Simulation summary

According to r²SCAN+rVV10, a loss peak (mostly the Si-H stretch of SiH bonded to three Si) in the infrared difference spectrum (after less before, reacting groups only, field normal to the surface, 20 cm-1 line width) of the step SiH2Cl2(g) → SiH2Cl* + Cl* (at two bonded surface atoms (bare Ge and bare Ge)) on otherwise H-saturated Si(110) surface (1.3 nm² cell) (remark: not checked against measurements; this method's intensities are noisy on Si and Ge, and weak ones by twofold or more; the product may have lower forms) has an I<sub>IR</sub> lost per cell (one line of equal height) of 26 km/mol.

According to r²SCAN+rVV10, a loss peak (mostly the O-H stretch of hydrogen-bonded OH bonded to Si) in the infrared difference spectrum (after less before, reacting groups only, field normal to the surface, 20 cm-1 line width) of the step O-H* + Si(nPr)(OMe)3 → O-Si(nPr)(OMe)2* + MeOH on a-SiO<sub>2</sub> with 4.1 surface OH sites per nm² (1.5 nm² cell) (remark: not checked against measurements; one small patch, and a learned potential made the glass; the product may have lower forms) has an I<sub>IR</sub> lost per cell (one line of equal height) of 12 km/mol.

According to r²SCAN+rVV10, a loss peak (mostly the Mo-N stretch of N bonded to Mo and Si) in the infrared difference spectrum (after less before, reacting groups only, field normal to the surface, 20 cm-1 line width) of the step N-MoF5* + N2H4 → N-MoF4(NHNH2)* + HF (earlier: MoF6 binds at N-H and loses F as HF; one surface proton had also moved) on (0001) face of beta-Si<sub>3</sub>N<sub>4</sub> carrying 6.0 NH<sub>2</sub> sites and 6.0 NH sites per nm² (1.5 nm² cell) (remark: not checked against measurements; the product may have lower forms) has an I<sub>IR</sub> lost per cell (one line of equal height) of 170 km/mol.